DFT results

Crystal & Symmetry & System & Method & Remark & Result \\
\hline
the reaction Al(CH3)Cl2* → AlCl2* + CH3* on Rh(100) & - & - & r2SCAN+rVV10//rev-vdW-DF2 & this method puts whole depositions too far uphill & reaction energy at infinite separation of the adsorbed species -0.23 eV \\
Sn on the Ga site near the a-SiO2/a-InGaZnO4 heterointerface (interface model 2) & - & interface 1, depth 2.5 Å into a-InGaZnO4, 4 oxygen neighbors & r2SCAN & one site in one model; shallow levels aren't counted; includes a wider rearrangement of the stack & most stable charge state over the full E_F range of the a-InGaZnO4 bandgap 1 e \\
the reaction MoOBr* → MoBr* + O* on Si-terminated Mo3Si(110) precovered with 8.9 O per nm² & - & 1.35 nm² cell & rev-vdW-DF2 & this method missed its lab check on clean surfaces' barriers; the surface itself rearranges; the layer rearranges into a lower form than its reference; the layer has a lower arrangement that the search missed; the layer rearranges into a higher form than its reference, and a lower one may exist & reverse activation barrier from the separately adsorbed products 0.83 eV \\
CuAu-I ordered In0.5Ga0.5As & P-4m2 & Ru replacing Ga (RuGa), spin magnetic moments of 0 and 1 μB in charge states +1 and 0, respectively & HSE06 & such values missed their lab check & emission FWHM at 0 K for hole capture in charge state 0 0.12 eV \\